- a-GaZnO (Ga:Zn = 2:1), O atom (neighbours Ga at 1.83 Å (which has 4 O), Ga at 1.86 Å (4 O), Ga at 1.89 Å (4 O)), defect-free, quenched sample 2: LAK ΔSCF on r2SCAN geometries (remark: not checked against measurements; a learned potential made the glass) O 1s BE shift vs. mean O BE of the defect-free film 0.44 eV
- bare Mo(110) surface, O atom (bonded to C and Si) of intact adsorbed Si(OEt)4, coverage 0.89 per nm²: PBEsol ΔSCF on r2SCAN+rVV10 geometries (remark: not checked against measurements; partly dissociated, with a bond stretched by over 18%; the hole is probably overscreened in this small cell) core-level O 1s binding-energy shift (relative to O bonded to C and Si in gaseous Si(OEt)4, after adding the adsorbate-free surface's work function) -0.66 eV